DFT results

Task: estimate the r²SCAN+rVV10 result for La5AuTe4 (I4/mmm).
Answer: volume 33 Å^3/atom

Q: What does GW (G0W0@r²SCAN) give for Ba2Y2O5 (#12) (start: r²SCAN)?
A: The calculated band gap is 4.8 eV.

Task: estimate the DFT-r2SCAN result for CoAsS (#29).
Answer: theoretical density 6.41 g/cm^3, energy relative to the most stable decomposition products 6 meV atom⁻¹ and atomisation energy per atom 3.97 eV/atom
In the lab, it shows a density of 6.3 g/cm³ (cobaltite).

Task: estimate the DFT-r2SCAN result for CaPdSn2 (#63).
Answer: volume 23 Å^3/atom

Q: What does DFT-r2SCAN give for Gd3SnO (#62)?
A: The largest local moment is 7.22 μB, the μ_0M is 2.41 T, the magnitude of the spin polarisation P at the Fermi energy is 51 % and the energy gain of the FM state over the most stable alternative spin configuration is 22 meV per magnetic atom.

Q: What does DFT-r2SCAN give for Ti16Fe15Sb (#225)?
A: The formation enthalpy is -0.2 eV/atom.

Task: estimate the DFT-r2SCAN result for TiNb3N6 (#11).
Answer: theoretical density 6.46 g/cm^3, energy relative to the most stable decomposition products 144 meV atom⁻¹, atomisation energy per atom 6.39 eV/atom and DOS at the Fermi level 0.19 per eV per atom

Task: estimate the DFT-r2SCAN result for Ca47TiSn16O16 (#139).
Answer: volume 22 Å^3/atom